Simulation summary

formula, theory, E_ads(S) from RPBE [eV]
L12 Fe3Ga(111) slab, RPBE, -1.68